Simulation summary

1. O vacancy with one H inside, in amorphous GaZnO (cation ratio Ga:Zn = 1:5), mean value over the sites: DD-PBE0 + transition-state theory with r²SCAN prefactors (remark: a learned potential made the glass; not checked against measurements) log10(k/s⁻¹) of the lowest-barrier metal-to-metal H hop at 100 °C, q = +1 -6.2, log10(k/s⁻¹) of the lowest-barrier metal-to-metal H hop at 250 °C, q = +1 -0.6, log10(k/s⁻¹) of the lowest-barrier metal-to-metal H hop at 400 °C, q = +1 2.6
2. O vacancy that has trapped two H in amorphous In–Ga–Zn oxide of composition In:Ga:Zn = 1:1:4, mean value over the sites: r²SCAN + transition-state theory (remark: a learned potential made the glass; not checked against measurements) log10 of the lowest-barrier hop rate per second, two H on metals → one H on metal + hydroxyl, charge 0, 100 °C -6.3, log10 of the lowest-barrier hop rate per second, two H on metals → one H on metal + hydroxyl, charge 0, 250 °C -0.9, log10 of the lowest-barrier hop rate per second, two H on metals → one H on metal + hydroxyl, charge 0, 400 °C 2.2
3. an interstitial H2 molecule in amorphous In-Ga-Zn oxide (In:Ga:Zn = 2:2:1), mean over sites beside voids: r²SCAN + transition-state theory (remark: a learned potential made the glass; not checked against measurements) log10 k, k in s⁻¹, for the lowest-barrier conversion H2 → one H on metal + one hydroxyl, charge state 0, 100 °C 3.8, log10 k, k in s⁻¹, for the lowest-barrier conversion H2 → one H on metal + one hydroxyl, charge state 0, 250 °C 6.2, log10 k, k in s⁻¹, for the lowest-barrier conversion H2 → one H on metal + one hydroxyl, charge state 0, 400 °C 7.5
4. O vacancy that has trapped two H in amorphous In–Ga–Zn oxide of composition In:Ga:Zn = 1:4:1, mean value over the sites: HSE06 (relaxed in HSE06) + transition-state theory with r²SCAN prefactors (remark: a learned potential made the glass; not checked against measurements) log10 of the lowest-barrier hop rate per second, two H on metals → one H on metal + hydroxyl, charge 0, 100 °C -0.5, log10 of the lowest-barrier hop rate per second, two H on metals → one H on metal + hydroxyl, charge 0, 250 °C 3.4, log10 of the lowest-barrier hop rate per second, two H on metals → one H on metal + hydroxyl, charge 0, 400 °C 5.6